DFT results

Calculations on MoPt2Cu (#123) with r2SCAN yield a reflectance (λ = 450 nm) of 65 %, a reflectance (λ = 550 nm) of 59 %, a reflectance (λ = 633 nm) of 59 % and a reflectance (λ = 650 nm) of 59 %.